| crystal | space group | system | functional | theoretical smallest direct gap [eV] |
|---|---|---|---|---|
| In2AlAs3 | I-4m2 | (100) surface, 10.5 Å film | r2SCAN+D3(BJ) | 1.264 |
| Cs2PdC2 | P-3m1 | - | DFT (PBEsol) | 1.688 |
| RuTe2 | Pa-3 | - | r2SCAN+rVV10 | 0.483 |
| PbSnO2 | P4mm | - | DFT-LDA | 1.808 |